Simulation summary

compound & system & method & remark & energy of the transition state less that on the clean surface, both relative to the gas [eV] \\
\hline
reaction HCOOH* → CHOH* + O* on Rh(211) precovered with 1.7 hfac per nm² & 1.78 nm² cell, hfac: hexafluoroacetylacetonate & RPBE//rev-vdW-DF2 & the search may have missed a lower arrangement of the layer; the clean surface's cell may differ in width & 0.22 \\